Simulation summary

DFT (r2SCAN) run on tetragonal ordered Ga0.5Al0.5N (P4/mmm, no. 123), -2% [001] uniaxial strain finished: energy relative to the unstrained cell = 3.672 meV/atom, uniaxial stress, positive in tension = -6.668 GPa
EAM (force field) run on cubic Cu (Fm-3m, no. 225), ε_biax = +1.6% in the (001) plane finished: energy relative to the unstrained cell = 1.798 meV/atom, mean in-plane stress, positive in tension = 1.510 GPa
PW91 run on B4 ZnO, ε_biax = -1.5% in the (0001) plane finished: energy relative to the unstrained cell = 4.065 meV/atom, mean in-plane stress, positive in tension = -3.308 GPa
rev-vdW-DF2 run on trigonal Ge5 Si1 (P3m1, no. 156), ε_biax = +2.25% in the (11-20) plane, all other strains zero finished: energy relative to the unstrained cell = 10.84 meV/atom, mean in-plane stress, positive in tension = 3.145 GPa
EAM (force field) run on hcp Re, ε_biax = +2.4% in the (0001) plane, all other strains zero finished: energy relative to the unstrained cell = 46.65 meV/atom, mean in-plane stress, positive in tension = 20.35 GPa
DFT (LDA) run on zinc-blende GaAs (F-43m), +2.4% uniaxial strain along [110], other dimensions held finished: energy relative to the unstrained cell = 5.278 meV/atom, uniaxial stress, positive in tension = 3.237 GPa
DFT (PBE) run on 2H-Si, ε_biax = -1.5% in the (10-10) plane finished: energy relative to the unstrained cell = 6.143 meV/atom, mean in-plane stress, positive in tension = -3.252 GPa
WC run on rock-salt LiF, ε_biax = -1% in the (111) plane finished: energy relative to the unstrained cell = 0.751 meV/atom, mean in-plane stress, positive in tension = -1.766 GPa
PET-OMat-S+D3(BJ) (machine-learned potential) run on B1 BaS, ε_biax = +1.6% in the (001) plane finished: energy relative to the unstrained cell = 5.439 meV/atom, mean in-plane stress, positive in tension = 1.595 GPa
GFN1-xTB (tight binding) run on zinc-blende InP (F-43m, no. 216), -1% [111] uniaxial strain finished: energy relative to the unstrained cell = 0.693 meV/atom, uniaxial stress, positive in tension = -0.848 GPa
EAM (force field) run on D022 TiAl3, +1.6% [001] uniaxial strain (remark: doubtful: it relaxed to a cell whose proportions differ from the given one's by over 8%) finished: energy relative to the unstrained cell = 1.078 meV/atom, uniaxial stress, positive in tension = 1.308 GPa
DFT (PBE) run on hexagonal ordered Si0.5Ge0.5 (P-6m2, no. 187), ε_biax = +1.2% in the (0001) plane finished: energy relative to the unstrained cell = 3.654 meV/atom, mean in-plane stress, positive in tension = 2.160 GPa
RPBE run on zinc-blende ZnTe, ε_biax = +1% in the (111) plane, all other strains zero finished: energy relative to the unstrained cell = 1.749 meV/atom, mean in-plane stress, positive in tension = 0.890 GPa
PET-OMat-S (machine-learned potential) run on hexagonal LiO (P63/mmc, no. 194), ε_biax = +1.5% in the (11-20) plane finished: energy relative to the unstrained cell = 1.782 meV/atom, mean in-plane stress, positive in tension = 2.293 GPa
PW91 run on layered LiRhO2, +1.6% [11-20] uniaxial strain finished: energy relative to the unstrained cell = 1.421 meV/atom, uniaxial stress, positive in tension = 3.008 GPa
PET-MAD-S 1.6 (machine-learned potential) run on AlB2-type TaB2 (P6/mmm, no. 191), ε_biax = -1% in the (11-20) plane finished: energy relative to the unstrained cell = 3.309 meV/atom, mean in-plane stress, positive in tension = -5.731 GPa
PET-OMat-S (machine-learned potential) run on tetragonal As1 B2 N1 (P-4m2, no. 115), ε_biax = +2% in the (001) plane, all other strains zero finished: energy relative to the unstrained cell = 11.50 meV/atom, mean in-plane stress, positive in tension = 9.096 GPa
DFT (r2SCAN) run on half-Heusler LiAlSi, ε_biax = +2% in the (110) plane finished: energy relative to the unstrained cell = 6.754 meV/atom, mean in-plane stress, positive in tension = 3.035 GPa
DFT (PBEsol) run on φ-AgIn2 (I4/mcm, no. 140), ε_biax = -1% in the (001) plane (remark: doubtful) finished: energy relative to the unstrained cell = 1.901 meV/atom
PET-OMat-S (machine-learned potential) run on nickeline (NiAs) (P63/mmc, no. 194), ε_biax = +1% in the (0001) plane finished: energy relative to the unstrained cell = 1.798 meV/atom, mean in-plane stress, positive in tension = 1.932 GPa
PET-OMAD-S (machine-learned potential) run on trigonal B1 Ga1 P1 Sb1 (P3m1, no. 156), ε_biax = +1% in the (0001) plane finished: energy relative to the unstrained cell = 2.493 meV/atom, mean in-plane stress, positive in tension = 2.066 GPa
PET-MAD-S 1.6+D3(BJ) (machine-learned potential) run on tetragonal ordered Sc0.5Al0.5N (P-4m2, no. 115), ε_biax = -0.8% in the (001) plane finished: energy relative to the unstrained cell = 0.941 meV/atom, mean in-plane stress, positive in tension = -1.564 GPa
LAK run on trigonal ordered In0.5Ga0.5P (P3m1, no. 156), +3.6% axial strain along [0001] at fixed cross-section finished: energy relative to the unstrained cell = 13.04 meV/atom, uniaxial stress, positive in tension = 5.037 GPa
DFT (PBE) run on trigonal Al1 In1 N3 Sc1 (P3m1, no. 156), +3% [0001] uniaxial strain finished: energy relative to the unstrained cell = 11.93 meV/atom, uniaxial stress, positive in tension = 11.51 GPa
PET-MAD-S 1.6+D3(BJ) (machine-learned potential) run on tetragonal Al1 B1 N2 (P-4m2, no. 115), +4.5% shear deformation between [001] and [100] finished: energy relative to the unstrained cell = 11.48 meV/atom, shear stress = 10.21 GPa
MACE-MPA-0+D3(BJ) (machine-learned potential) run on rhombohedral As2 B1 Ga1 (R3m, no. 160), ε_biax = -2.25% in the (0001) plane finished: energy relative to the unstrained cell = 7.724 meV/atom, mean in-plane stress, positive in tension = -2.988 GPa
PET-MAD-S 1.6+D3(BJ) (machine-learned potential) run on tetragonal Al3 P1 Sb2 (I-4m2, no. 119), +1.12% shear deformation between [001] and [100] finished: energy relative to the unstrained cell = 0.462 meV/atom, shear stress = 0.506 GPa
PBE+D3(BJ) run on tetragonal ordered CdS0.5Te0.5 (P-4m2, no. 115), ε_biax = +1.5% in the (001) plane, all other strains zero finished: energy relative to the unstrained cell = 3.427 meV/atom, mean in-plane stress, positive in tension = 1.448 GPa
PET-MAD-S 1.6 (machine-learned potential) run on tetragonal ordered Ge0.5Si0.5C (P-4m2, no. 115), +0.5% [001] uniaxial strain finished: energy relative to the unstrained cell = 0.265 meV/atom, uniaxial stress, positive in tension = 1.477 GPa
DFT (PBEsol) run on tetragonal ordered ZnSe0.5Te0.5 (P-4m2, no. 115), ε_biax = -3.6% in the (001) plane, all other strains zero finished: energy relative to the unstrained cell = 30.64 meV/atom, mean in-plane stress, positive in tension = -5.369 GPa
PBE+D3 run on cubic AlAs, +1.6% [001] uniaxial strain finished: energy relative to the unstrained cell = 1.348 meV/atom, uniaxial stress, positive in tension = 1.191 GPa
EAM (force field) run on B2 MgPd, ε_biax = +2% in the (001) plane, all other strains zero finished: energy relative to the unstrained cell = 8.070 meV/atom, mean in-plane stress, positive in tension = 3.368 GPa